First-principles data

monoclinic BiAlGeO5 in C2/c, No. 15 by r²SCAN => occupation n_6s per Bi atom 1.8, occupied Bi 6s band center relative to the valence band maximum -8.19 eV, occupation n_6p per Bi atom 1.3, occupied Bi 6p band center relative to the valence band maximum -3.82 eV, occupation n_3p per Al atom 0.7, occupied Al 3p band center relative to the valence band maximum -4.34 eV
monoclinic GdHfF7 in P2_1, No. 4 by r²SCAN => occupation n_2p per F atom 5.5, occupied F 2p band center relative to the valence band maximum -1.69 eV
monoclinic CoAlTeO6 in C2/c, No. 15 by r2SCAN+U => occupation n_5p per Te atom 1.2, occupied Te 5p band center relative to the valence band maximum -5.52 eV, occupation n_2p per O atom 5.1, occupied O 2p band center relative to the valence band maximum -2.81 eV
cubic Co2ZnSn in Fm-3m, No. 225 by r²SCAN => occupation n_5p per Sn atom 3.3, band center ε_5p − EF of occupied Sn states -4.36 eV
TlInRe2O8 in P-3m1 by r²SCAN => occupation n_6s per Tl atom 1.9, occupied Tl 6s band center relative to the valence band maximum -3.14 eV, occupation n_6p per Tl atom 0.4, occupied Tl 6p band center relative to the valence band maximum -4.42 eV, occupation n_5s per In atom 1.9, occupied In 5s band center relative to the valence band maximum -0.93 eV
orthorhombic Mn2Pd5In in Pbam, No. 55 by r²SCAN => occupation n_3d per Mn atom 5.4, band center ε_3d − EF of occupied Mn states -3.25 eV, occupation n_4d per Pd atom 9.4, band center ε_4d − EF of occupied Pd states -2.98 eV, occupation n_5s per In atom 1.2, band center ε_5s − EF of occupied In states -6.59 eV
monoclinic Ba2Ti6O11N2 in Cm, No. 8 by r²SCAN => occupation n_5p per Ba atom 5.9, occupied Ba 5p band center relative to the valence band maximum -11.01 eV, occupation n_3d per Ti atom 2.0, occupied Ti 3d band center relative to the valence band maximum -3.31 eV, occupation n_2p per O atom 5.0, occupied O 2p band center relative to the valence band maximum -2.97 eV
monoclinic Sc2Au6In in C2/m, No. 12 by r²SCAN => occupation n_5p per In atom 2.6, band center ε_5p − EF of occupied In states -3.77 eV
Cs2Ag2PdBr6 in C2/m by r2SCAN+rVV10 => occupation n_5p per Cs atom 6.0, occupied Cs 5p band center relative to the valence band maximum -7.20 eV, occupation n_4d per Ag atom 9.9, occupied Ag 4d band center relative to the valence band maximum -2.42 eV, occupation n_4d per Pd atom 8.9, occupied Pd 4d band center relative to the valence band maximum -2.00 eV
monoclinic La3NiAu in C2/m, No. 12 by r²SCAN => occupation n_5d per La atom 2.3, band center ε_5d − EF of occupied La states -1.58 eV, occupation n_4f per La atom 0.2, band center ε_4f − EF of occupied La states -1.49 eV, occupation n_3d per Ni atom 8.8, band center ε_3d − EF of occupied Ni states -2.05 eV
Cu2TiSe3 in P21/m by r2SCAN+rVV10 => occupation n_3d per Cu atom 9.7, occupied Cu 3d band center relative to the valence band maximum -3.08 eV, occupation n_3d per Ti atom 2.8, occupied Ti 3d band center relative to the valence band maximum -2.89 eV, occupation n_4p per Se atom 4.6, occupied Se 4p band center relative to the valence band maximum -3.56 eV
InO(OH) in P213 by r²SCAN => occupation n_1s per H atom 0.3, occupied H 1s band center relative to the valence band maximum -5.42 eV
Sc2AlGe2 in Immm by r²SCAN => occupation n_4p per Ge atom 3.1, band center ε_4p − EF of occupied Ge states -3.20 eV
monoclinic AcBeThN3 in P2_1/m, No. 11 by r²SCAN => occupation n_6d per Ac atom 1.3, occupied Ac 6d band center relative to the valence band maximum -2.28 eV, occupation n_5f per Ac atom 0.4, occupied Ac 5f band center relative to the valence band maximum -1.88 eV, occupation n_6d per Th atom 1.7, occupied Th 6d band center relative to the valence band maximum -2.36 eV
hexagonal CaCu4Ga in P-6m2, No. 187 by r²SCAN => occupation n_3d per Cu atom 9.8, band center ε_3d − EF of occupied Cu states -3.17 eV, occupation n_4s per Ga atom 1.5, band center ε_4s − EF of occupied Ga states -6.76 eV, occupation n_4p per Ga atom 3.1, band center ε_4p − EF of occupied Ga states -3.00 eV
Li4Al3Ge3O12I sodalite by r²SCAN => occupation n_2p per O atom 5.2, occupied O 2p band center relative to the valence band maximum -3.09 eV, occupation n_5p per I atom 5.6, occupied I 5p band center relative to the valence band maximum -0.05 eV
orthorhombic Mg4TiAu5 in Pmmm, No. 47 by r²SCAN => occupation n_3d per Ti atom 2.9, band center ε_3d − EF of occupied Ti states -1.80 eV, occupation n_5d per Au atom 9.8, band center ε_5d − EF of occupied Au states -5.11 eV
A-site-ordered spinel CuInCr4Se8 by r²SCAN => occupation n_3d per Cu atom 9.7, occupied Cu 3d band center relative to the valence band maximum -1.60 eV, occupation n_5s per In atom 1.0, occupied In 5s band center relative to the valence band maximum -6.92 eV, occupation n_5p per In atom 1.6, occupation n_3d per Cr atom 4.7
La2Ni4SbP3 in P-4m2 by r²SCAN => occupation n_5d per La atom 2.4, occupation n_4f per La atom 0.2, band center ε_4f − EF of occupied La states -2.06 eV, occupation n_3d per Ni atom 8.9, band center ε_3d − EF of occupied Ni states -2.11 eV, occupation n_5s per Sb atom 1.5
monoclinic Ba2BiV3O11 in P2_1/c, No. 14 by r²SCAN => occupation n_3d per V atom 3.0, occupied V 3d band center relative to the valence band maximum -2.98 eV, occupation n_2p per O atom 4.9, occupied O 2p band center relative to the valence band maximum -1.99 eV
triclinic V2OF5 in P1, No. 1 by r2SCAN+U => occupation n_3d per V atom 2.9, occupied V 3d band center relative to the valence band maximum -3.08 eV, occupation n_2p per O atom 4.6, occupied O 2p band center relative to the valence band maximum -3.84 eV, occupation n_2p per F atom 5.6, occupied F 2p band center relative to the valence band maximum -4.93 eV
monoclinic C6H10N2S2 in C2/c, No. 15 by r2SCAN+rVV10 => occupation n_3p per S atom 4.3, occupied S 3p band center relative to the valence band maximum -1.64 eV
monoclinic BaAg2PdF6 in C2/m, No. 12 by r²SCAN => occupation n_2p per F atom 5.7, occupied F 2p band center relative to the valence band maximum -4.08 eV
SrCaLa2Rh in P4/mmm by r²SCAN => occupation n_5d per La atom 2.3, band center ε_5d − EF of occupied La states -1.46 eV, occupation n_4f per La atom 0.2, band center ε_4f − EF of occupied La states -1.85 eV, occupation n_4d per Rh atom 8.4, band center ε_4d − EF of occupied Rh states -2.77 eV